We ran r2SCAN on BeH(BH4) (I-4) and found that its mean atomic volume is 9.6 Å3/atom.

We ran r2SCAN on Ti3CdC2 (P-3m1) and found that its shear modulus is 71.3 GPa and its Young's modulus is 184 GPa.

When ordered Sc0.8Ga0.2N (I4/m) is calculated with HSE06, the computed minimum direct band gap is 2.44 eV and the computed band gap with SOC is 1.60 eV.

When Cs2ZnMn2TeF6 (C222_1) is calculated with HSE06, the average altermagnetic splitting ⟨ΔE⟩ from HSE06 is 0.082 eV.

We ran r2SCAN on Nb2Cr4C3 (C2/m) and found that its site magnetic moment (max.) is 1.84 μB, its μ0M is 0.00 T, its absolute DOS spin polarization at EF is 0.00 % and its energy advantage of parallel spin alignment over the best alternative arrangement is -95 meV per magnetic atom.

When LiTmO2 (I4_1/amd) is calculated with a fit to the RPA's screening (on r²SCAN's bands), the inverse screening length μ is 1.37 Å⁻¹.

When Ti5Cr4 (P-3m1) is calculated with r2SCAN, the site magnetic moment (max.) is 2.51 μB, the μ0M is 0.00 T, the absolute DOS spin polarization at EF is 0.00 % and the energy advantage of parallel spin alignment over the best alternative arrangement is -73 meV per magnetic atom.

We ran r2SCAN on a (11-22) slab of ZnGaAlAs2S (P3m1) and found that its specific surface energy is 0.88 J m⁻².

Experimentally, LaPO4 (monoclinic, P21/c) has a formation enthalpy of -3.3036 eV/atom (298 K). We ran r²SCAN+rVV10 on LaPO4 (Cmcm) (without spin polarization) and found that its formation enthalpy is -3.32 eV atom⁻¹.

We ran r2SCAN on a (010) slab of Cs3SI (Pnma) (remark: perhaps lowered by a distortion) and found that its specific surface energy is 0.15 J m⁻².

As measured, SiO2 (alpha quartz, P3121) has a formation enthalpy of -910.94 kJ/mol, or -3.1471 eV/atom. When SiO2 (I-42d) is calculated with r2SCAN, the formation enthalpy is -3.01 eV atom⁻¹.

We ran r²SCAN+rVV10 on NbSeF2 (P4/nmm) and found that its formation enthalpy is -2.33 eV atom⁻¹.

When Ba3MoN3 (P6_3/m) is calculated with r2SCAN, the crystal density is 5.31 g cm⁻³, the E_coh is 4.64 eV atom⁻¹ and the electronic density of states at the Fermi level N(EF) is 0.133 per eV per atom.

We ran PBEsol on Y2Fe3RhGe4 (P-4m2) and found that its net magnetic moment μ is 0.00 μB/atom.

We ran r2SCAN on HfTc3O8 (Cm) and found that its net magnetic moment μ is 0.00 μB/atom.

We ran r2SCAN on a (011) slab of Ti3ZnN (Cmcm) and found that its specific surface energy is 2.11 J m⁻².

We ran HSE06 on Ba2ThZr4N8 (R-3m) and found that its computed minimum direct band gap is 1.01 eV.

We ran r2SCAN on CaLa2IrO6 (P21/m) and found that its mean atomic volume is 14.9 Å3/atom.

When NbPt3Si (P4/nmm) (compare: mixture) is calculated with PBEsol against the same mixture relaxed again, the ΔE vs. competing-phase mixture (PBEsol) is 25 meV/atom.

When Ni2HfZrS6 (P-3m1) is calculated with r²SCAN+rVV10 (remark: the magnetic order is undecided), the site magnetic moment (max.) is 1.13 μB, the μ0M is 0.08 T, the absolute DOS spin polarization at EF is 51 % and the energy advantage of parallel spin alignment over the best alternative arrangement is 0.0 meV per magnetic atom.

When ordered Zr2.5Ti0.5N (Pmma) is calculated with r2SCAN, the crystal density is 6.33 g cm⁻³, the decomposition energy (negative if stable) is 29 meV/atom, the E_coh is 6.36 eV atom⁻¹ and the electronic density of states at the Fermi level N(EF) is 0.58 per eV per atom.

When BaCoN (Pnma) is calculated with r2SCAN, the net magnetic moment μ is 0.00 μB/atom.

When Ag11Mg11Fe3AlO3F39 (P3) is calculated with r2SCAN (remark: the magnetic order is undecided), the site magnetic moment (max.) is 3.90 μB, the μ0M is 0.07 T and the energy advantage of parallel spin alignment over the best alternative arrangement is -192 meV per magnetic atom.

Experimentally, MgSiO3 (enstatite, Pbca) has a band gap of 8.8 eV (300 K, normal-incidence specular reflectance). When MgSiO3 (C2/c) is calculated with HSE06, the computed minimum direct band gap is 6.20 eV.

We ran r2SCAN on a (11-20) slab of HfMn3Co3Ru (R-3m) and found that its specific surface energy is 2.22 J m⁻².

Experimentally, YTiO3 (GdFeO3-type perovskite, Pnma) has a bulk modulus of 163 GPa (isothermal, from high-pressure compression). We ran r²SCAN+U on YTiO3 (Cc) and found that its bulk modulus B0 is 145 GPa.

We ran r²SCAN+U on Cu3MgCo8O16 (C222) and found that its site magnetic moment (max.) is 0.67 μB, its μ0M is 0.00 T and its energy advantage of parallel spin alignment over the best alternative arrangement is -12 meV per magnetic atom.

When WCo4Pd5 (Cmmm) is calculated with r2SCAN (remark: the magnetic order is undecided), the site magnetic moment (max.) is 2.10 μB, the μ0M is 0.70 T, the absolute DOS spin polarization at EF is 57 % and the energy advantage of parallel spin alignment over the best alternative arrangement is 0.0 meV per magnetic atom.

We ran r²SCAN+U on NiIn2O5 (R-3) and found that its net magnetic moment μ is 0.00 μB/atom.

When a (100) slab of Ti4ON4 (I4/m) is calculated with r2SCAN, the specific surface energy is 1.41 J m⁻².

We ran r²SCAN+rVV10 on Cu5Te2F (P2_1/c) and found that its net magnetic moment μ is 0.00 μB/atom.

When Fe2MnAl (P4/mmm) is calculated with LDA, by the generalised Bloch theorem, the energy lowering from the most stable collinear to a spiral spin structure, calculated with generalised Bloch boundary conditions is 0.0 meV per magnetic atom.